With r2SCAN, we obtain for Al-site Ge (GeAl) (next to 4 Al, 4 Nb and 4 Ti) in Ti₃NbMoAl₃ in P4mm, #99 (sublattice concentration 1/12) a substitutional energy of -0.5 eV.
Calculations on a two-dimensional (2D) nanosheet of PbGeI₄ in C2/m, #12 (thickness 1 layer) with rVV10 yield an average electron effective mass of 0.25 m_e.
Calculations on Ge-site Zn (ZnGe) (6-fold site) in post-titanite CaGe₂O₅ (sublattice concentration 1/8) with r2SCAN yield a calculated max. energy gap near EF of 2.907 eV and a calculated electronic gap between occupied and empty levels of 0.122 eV.
With MACE-MPA-0 (machine-learned potential), we obtain for a neutral interstitial O atom (Oᵢ) in Zr₂ZnGa₃ in R3̄m, #166 (24-atom host supercell, chemical potentials taken from the elemental phases) a formation energy of -1.9 eV.
With vdW-DF2, we obtain for the (10-10) surface of Sr2Mg6Sn3 in P-62m (22.4 Å film) a work function φ of 3.6 eV.
With HSE06, we obtain for Ti₄CuGa₅ in P4/m, #83 (remark: doubtful: it includes the strain energy of another functional's geometry) a formation energy of -0.5 eV atom⁻¹.
In the lab, SrHfO3 (monoclinic) shows a formation enthalpy of -1783.6 kJ/mol (298 K). Calculations on strontium hafnate in Cmcm, #63 with PBEsol yield a formation energy of -3.3 eV atom⁻¹.
Calculations on a (110) thin film of HfZrAg₂ (ca. 7 Å thick, outermost zirconium exchanged for lutetium) with r2SCAN yield a calculated band gap Eg of 0.0 eV.
Calculations on the (010) surface of SnGeSi in Imma, #74 (8.4 Å film with H-terminated surfaces) with PBEsol yield an ionization energy of 4.0 eV.
With r2SCAN+SOC, we obtain for a neutral Au interstitial in Ni6AuAg3In2 in P3m1 (36-atom cell, from the pure elements) a formation energy of -0.5 eV.
Calculations on BiAsS₃ in Pnma, #62 with r2SCAN (remark: doubtful) yield a directionally averaged hole effective mass (harmonic mean) of 0.427 m_e.
As measured, Fe5Si3 (Mn5Si3 type, P63/mcm) has an ordered moment of 1.55 μB (for Fe, other of two inequivalent Fe sites). With MS-B86bl, we obtain for Fe₅Si₃ in Im3̄m, #229 an electronic DOS in a window of about ±0.4 eV centered on the Fermi energy of 0.411 states/eV per atom, a degree of spin polarisation around EF of 74.59 % and a largest single-site spin moment (m_max) of 2.667 μB.
With HSE06, we obtain for the (100) surface of YRh₂Ga₂ in P4/nmm, #129 (4.2 Å slab) (remark: doubtful) an electronic DOS in a window of about ±0.2 eV centered on the Fermi energy of 0.528 states/eV per atom.
Calculations on MnNi₄Si₂Ge₄ in I4̄2m, #121 with MACE-MPA-0 (machine-learned potential) yield a mean atomic volume of 15 A^3/atom.
With PET-MAD-S 1.6 (machine-learned potential), we obtain for KPbF₂Br in Cmcm, #63 a formation energy of -2.4 eV atom⁻¹.
With r2SCAN, we obtain for neutral Au on the Cu site (AuCu) (next to 4 Au and 8 Cu) in AuCu₃ in Pmmm, #47 (32-atom supercell, Au-rich conditions) a formation energy of 0.1 eV.
Calculations on Pt substituting for Fe in Mn3FeB4 in Pm (1 in 4) with PBEsol+DMFT yield a largest long-lived d-shell local moment in the paramagnetic state of 1.217 μB and an instantaneous d-shell moment (maximum over sites) of 2.222 μB.
Calculations on the (110) surface of Fe₂CoPd₃ in P4/mmm, #123 (5.6 Å slab) with PET-OMat-S (machine-learned potential) yield a surface energy σ of 1.8 J/m².
With HISS, we obtain for a (100) thin film of BaAgSb (thickness: approx. 7 Å, indexing: ordered cell, substitution: Cu for outermost Ag) a total magnetic moment per atom of 0.0 Bohr magnetons per atom.
With r2SCAN+rVV10, we obtain for the (110) surface of WAs in I41md (4.7 Å film) (remark: doubtful: it includes the strain energy of another functional's geometry) a surface energy σ of 1.3 J/m².
Calculations on a neutral Sb vacancy (VSb) in Au₂InSn₂Sb in R3m, #160 (24-atom host supercell, chemical potentials taken from the elemental phases) with HSE06 (remark: doubtful: it includes the strain energy of another functional's geometry) yield a formation energy of 0.3 eV.
Calculations on Se-site S (SSe) (site 3 of 4) in Pt₅Se₈Te₂ in P3̄m1, #164 (sublattice concentration 1/24) with r2SCAN+D3(BJ)-ATM yield an electronic DOS in a window of about ±0.4 eV centered on the Fermi energy of 0.260 states/eV per atom.
Calculations on a two-dimensional (2D) nanosheet of BiInTe₃ in P2₁/m, #11 (thickness 1 layer) with HISS yield a calculated band gap Eg of 1.3 eV.
Calculations on N-site C (CN) (site 3 of 4) in Ga₂Al₃N₄P in R3m, #160 (sublattice concentration 1/12) with HSE06 (remark: doubtful: it includes the strain energy of another functional's geometry) yield a substitutional energy of 1.7 eV.
Calculations on the (11-20) surface of LiLuSTe in P3m1 (8.2 Å film) with TASK yield an ionization energy of 5.5 eV.
With AM05, we obtain for a neutral F vacancy (VF) (3-fold site) in BaSr₂ZnF₈ in P2/m, #10 (36-atom host supercell, chemical potentials taken from the elemental phases) (remark: doubtful: it includes the strain energy of another functional's geometry) a formation energy of 5.7 eV.
Calculations on NbWRu2O8 in Pmmm with HLE17 yield an electronic DOS in a window of about ±0.4 eV centered on the Fermi energy of 0.606 states/eV per atom.
Calculations on Pb₈S₂Te₅Se in P2/m, #10 with PET-OMAD-S (machine-learned potential) yield a polycrystalline transverse sound velocity of 1.585 km/s and a ΘD (elastic) of 168.2 K.
Calculations on the (11-20) surface of kotulskite (PdTe) in P63/mmc (6.2 Å film) with r2SCAN yield a work function φ of 4.8 eV.
Calculations on W substituting for Zr (site 2 of 2) in Zr4NbC5 in I4/mmm (5% W) with r2SCAN yield an electronic DOS in a window of about ±0.4 eV centered on the Fermi energy of 0.228 states/eV per atom.
Calculations on Mg₃Cd₂HgS₆ in Cm, #8 with LDA yield a calculated max. energy gap near EF of 1.255 eV and a calculated electronic gap between occupied and empty levels of 1.255 eV.
With HSE06, we obtain for the neutral Zn self-interstitial (Znᵢ) in LaZnF₅ in C2/c, #15 (28-atom simulation cell) a displacement d_max of the most displaced host atom of 1.450 angstrom.